Within GGA-PBEsol, the (010) surface of W2MoGeSi5 (space group Cm) (6.8 Å film) is found to have a specific surface energy of 2.40 J m⁻². Within GGA-PBEsol, NbAsP (space group C2/m) is found to have a unit-cell parameter a of 9.138 angstrom, a b of 3.321 angstrom and a unit-cell edge length c of 7.573 angstrom. the Mn$_3$Sn (0001) surface (space group P6$_3$/mmc, #194) (6.4 Å slab) was studied in GGA-PBE, where its magnetic moment equals 1.50 Bohr magnetons per atom. Within revPBE+D3, the layered hexagonal AlN (10$\bar{1}$0) surface (5.7 Å slab) is found to have an ionization energy of 4.95 eV. In experiments on AlN (P63mc), the ionisation energy is 9.5 eV (air-exposed epitaxial film, unchanged after sputter and anneal, synchrotron ARUPS). the AlNiZr (10$\bar{1}$0) surface (space group P$\bar{6}$2m, #189) (5.9 Å slab) was studied in GGA-PBEsol, where its average nearest-neighbor distance ⟨d$_{NN}$⟩ equals 2.513 angstrom, its vertical distance between the film's topmost and bottommost nuclei equals 4.500 angstrom and its shortest interatomic distance d$_{min}$ equals 2.400 angstrom. A neutral H interstitial defect in PdS$_6$Ta$_2$ (space group C2/m, #12) (27 atoms per supercell) was studied in rev-vdW-DF2, where its maximum change in position of a host atom equals 0.106 angstrom. the ordered Hf$_{0.75}$Zr$_{0.25}$N (100) surface (space group Imm2, #44) (6.3 Å slab) was studied in GGA-PBE, where its electronic DOS in a window of about ±0.2 eV centered on the Fermi energy equals 0.597 states/eV per atom. Within GGA-PBE, Hf$_2$O$_3$S$_5$Sn$_2$ (space group Cm, #8) is found to have a formation energy from the elements of -1.38 eV per atom. A Mo substitutional on Mn in MnV (space group Pm$\bar{3}$m, #221) (x_Mo = 25%) was studied in GGA-PBEsol, where its electronic DOS in a window of about ±0.4 eV centered on the Fermi energy equals 0.610 states/eV per atom, its total spin magnetic moment of the cell equals 0.000 Bohr magnetons and its largest on-site spin moment equals 0.000 Bohr magnetons. Within r2SCAN meta-GGA, the BiSn (001) surface (space group Cmce, #64) (13.0 Å slab) is found to have a vacuum work function of 4.10 eV. A neutral C vacancy in Cs2PtC2 (space group P-3m1) (30-atom cell, from the pure elements) was studied in GGA-PBE (remark: doubtful: it includes the strain energy of another functional's geometry), where its energy of formation equals 4.07 eV. the Ge$_2$NOP (010) surface (space group Cc, #9) (9.3 Å slab) was studied in HSE06@PBE, where its ionization energy equals 6.24 eV.